Computed values

1. SrScSi4N7 (space group P63mc), neutral Si vacancy, site 2a at 0 0 0.45, Si-rich: DFT-r2SCAN formation energy 8.2 eV
2. La3 Mn2 O14 Sb3 (space group R-3m), (10-14)-oriented surface, terminated by half a plane of O over 2 O and LaMn2Sb, from the bulk band edges: r²SCAN+U ionization energy 4.9 eV
3. Ga1 In1 Se3 Te1 Zn1 (space group P1), (001)-oriented surface, terminated by half a plane of Ga over Te, from the bulk band edges: DFT-HSE06 electron affinity 3.8 eV
4. Ir4 Ta3 W1 (space group Pmmm), (112)-oriented surface, terminated by Ir4 Ta3 W1 over Ir4 Ta3 W1: DFT-r2SCAN outer atoms move out from slab middle (Ta) 0.04 Å, outer atoms move out from slab middle (W) 0.00 Å
5. O13 Sr2 Ti6 (space group C2/m): r²SCAN+U nearest neighbours (Ti–O) 1.79 Å, nearest neighbours (Sr–O) 2.60 Å
6. olivine-type calcium thiosilicate, F_S defect, on the 8d position, fractional coordinates 0.17, 0.54, 0.27: r²SCAN with HSE06 band edges zero phonon line (hole capture at charge -1) 2.68 eV, relaxation energy (hole capture at charge -1) 1.12 eV, mean phonon energy (hole capture at charge -1) 41 meV, lower bound on the Huang Rhys factor (hole capture at charge -1) 27.0, classical barrier to nonradiative capture (hole capture at charge -1) 0.54 eV, emission peak if radiative (hole capture at charge -1) 1.56 eV
7. Al4 Ba6 O15 Sc2 (space group P2/c), Al_Sc defect: r²SCAN with HSE06 band edges (remark: further charges may be stable) zero phonon line (electron capture at charge +1) 4.25 eV, relaxation energy (electron capture at charge +1) 1.56 eV, mean phonon energy (electron capture at charge +1) 48 meV, lower bound on the Huang Rhys factor (electron capture at charge +1) 32.3, classical barrier to nonradiative capture (electron capture at charge +1) 1.17 eV, emission peak if radiative (electron capture at charge +1) 2.70 eV
8. tetragonal lanthanum oxyfluoride, H_i defect, under the most favorable growth conditions for the defect: r²SCAN with HSE06 band edges formation energy with Fermi level at valence band top (charge +1) -1.42 eV, formation energy with Fermi level at valence band top (charge 0) 2.95 eV, formation energy with Fermi level at valence band top (charge -1) 5.44 eV
9. ordered Sn0.5Ge0.5Se (space group P2_1/m): DFT-HSE06 calculated layer band gap 1.60 eV
10. α-Al2O3 (space group R-3c), Ga on Al's site next to a vacancy of O: DFT-HSE06 binding energy (positive if they attract) (Ga_Al(0) + v_O(+2) → Ga_Al–v_O(+2)) 0.23 eV, binding energy (positive if they attract) (Ga_Al(0) + v_O(0) → Ga_Al–v_O(0)) 1.29 eV, binding energy (positive if they attract) (Ga_Al(-1) + v_O(0) → Ga_Al–v_O(-1)) 1.92 eV
11. Eu1 K1 Na1 Nb1 O5 (space group P4/nmm), (101)-oriented surface, terminated by half a plane of Na over 2 O: DFT-r2SCAN tensile surface stress averaged over directions 0.2 N/m
12. Ge3 Ru2 (space group Pbcn), V_Ge^{0} defect, Wyckoff position 8d at (0.17, 0.07, 0.59), in the Ge-rich limit: DFT-r2SCAN unrelaxed formation energy 3.37 eV, change of net moment 0.0 μB
13. strontium tellurate (space group Pbcn), Sr_i defect, under the most favorable growth conditions for the defect: r²SCAN with HSE06 band edges (remark: further charges may be stable) formation energy with Fermi level at valence band top (charge +2) -2.77 eV, formation energy with Fermi level at valence band top (charge +1) 0.59 eV, formation energy with Fermi level at valence band top (charge 0) 3.61 eV
14. SrGe2P2 (space group P42mc), P vacancy: DFT-HSE06 transition level above valence band (+1/0) 0.60 eV, transition level below conduction band (+1/0) 0.52 eV, transition level above valence band (0/-1) 0.66 eV, transition level below conduction band (0/-1) 0.47 eV
15. BaZnSn2 (space group Cmcm), (001) surface, ending in BaZnSn2 over BaZnSn2: DFT-r2SCAN outer atoms move out from slab middle (Ba) 0.02 Å, outer atoms move out from slab middle (Zn) -0.30 Å
16. Ca1 Ga2 P2 (space group P6_3/mmc), Si_P defect, under the most favorable growth conditions for the defect: r²SCAN with HSE06 band edges formation energy with Fermi level in mid gap 0.05 eV
17. Ba2 Bi1 Ir1 O6 (space group P-1), (110)-oriented surface, terminated by 2 O over BiIr, from the bulk band edges: DFT-r2SCAN ionization energy 4.6 eV
18. AuGeF6 (space group P-1): r²SCAN+rVV10 exfoliation energy 21.7 meV/Å², exfoliation energy 70 meV/atom, exfoliation energy without relaxing the layer 26.3 meV/Å²
19. C1 Cr3 Nb3 (space group Fd-3m), (111)-oriented surface, terminated by 3 Nb over CrC3 and, on the other side, terminated by 3 Cr over 3 Nb: DFT-r2SCAN mean surface energy 2.80 J/m², mean tensile surface stress averaged over directions 2.9 N/m
20. Sc4TiN5 (space group I4/mmm), (101) surface, ending in half a plane of Sc over N, Sc, N, Sc, N and Sc: DFT-r2SCAN work function 2.9 eV
21. As1 Mg1 Pt5 (space group P4/mmm), (100)-oriented surface, terminated by MgPt2 over Pt3As: DFT-r2SCAN work function 4.6 eV
22. stannite Cu2CdSiTe4 (space group I-42m), Li on Cd's site, in the growth that favours it most: r²SCAN+rVV10 with HSE06 band edges formation energy with Fermi level in mid gap -0.07 eV
23. C28H20Br2HgN8O2 (space group P-1), F_O defect: r²SCAN+rVV10 with HSE06 band edges (remark: further charges may be stable) transition level above valence band (+1/0) 0.85 eV, transition level below conduction band (+1/0) 1.65 eV
24. Hg1 Se3 Zn2 (space group Cc), Li_Zn defect, 4a position with (x, y, z) = (0.0, 0.25, 0.51): DFT-HSE06 transition level above valence band (0/-1) 0.04 eV, transition level below conduction band (0/-1) 1.40 eV